{"compound": "beta-RuP4", "space_group": "P-1", "system": "C on P's site, site 2i at 0.27 0.43 0.45, in the growth that favours it most", "method": "r2SCAN with HSE06 band edges", "remark": "further charges may be stable", "formation energy (EF = Eg/2) [eV]": 2.29}